Simulation summary

According to PET-OMat, harmonic (on a structure that the potential relaxed and DFT didn't), Ba2 Gd1 O6 U1 in Fm-3m has a lowest optical phonon at Γ (negative if imaginary) by a learned potential of -138 cm⁻¹, a highest phonon at Γ without the LO shift by a learned potential of 747 cm⁻¹, a lowest phonon among the waves that double the cell (negative if imaginary) by a learned potential of -122 cm⁻¹, a most imaginary phonon (negative, or 0 if there is none) by a learned potential of -138 cm⁻¹, a top of the phonon spectrum by a learned potential of 747 cm⁻¹ and a frequency of the octahedra's tilt (negative if imaginary) by a learned potential of -138 cm⁻¹. At the r2SCAN level, Au3 Cu1 S2 in C2/c shows a density of 8.90 g/cm³, an energy above competing phases of 21 meV/atom and a cohesive energy of 3.48 eV/atom.